Computed values

compound, symmetry, case, method, remark, highest spin moment of any atom [Bohr magnetons]
Eu3B2O6, "R-3c, rhombohedral", -, r2SCAN meta-GGA, -, 6.803
CsRb2IrO4, "I-4m2, tetragonal", -, DFT (PBEsol), -, 0.745
Pb2RuBiO6, -, "(001) slab, ~8 Å thick, indexed on the ordered crystal's axes", r2SCAN meta-GGA, not the ground state, 1.896
Zn3NiO4, "Cmmm, orthorhombic", -, SCAN, not the ground state, 1.662
K2Li2RhO4, "C2/m, monoclinic", -, r2SCAN meta-GGA, -, 0.563
MnBiO4, -, "(110) slab, ~8 Å thick, indexed on the ordered crystal's axes", HSE06 hybrid DFT, -, 2.356
hexagonal Ga2S3, "P61, hexagonal", "point defect C(S) (site 3 of 3), site fraction 1/18", r2SCAN meta-GGA, doubtful, 1.121
Ni2GeO4, "Fd-3m, cubic", "point defect Mn(Ge), site fraction 1/8", r2SCAN meta-GGA, doubtful: the result may have an error that comes from the set-up or the analysis, 3.139
VPdAu(110) surface, "I4mm, tetragonal", 3.9-Å-thick slab, DFT (PBEsol), doubtful, 1.076
CsRb2Ag3As2, "R-3m, rhombohedral", "neutral point defect V(As), 32 atoms per supercell", mTASK, -, 0.020
In4Ta4CO15, "P1, triclinic", -, r2SCAN+D3(BJ), -, 1.171
LiFeO3, "R-3, rhombohedral", -, mBEEF, -, 2.362